| Crystal | Symmetry | Method | Remark | Formation energy referenced to the Pm-3m phases of Sr3PbO and Sr3PbS [meV/atom] |
|---|---|---|---|---|
| Sr6Pb2SO | Fm-3m | rSCAN | doubtful: the cell and its end members may not have kept one structure | -3.553 |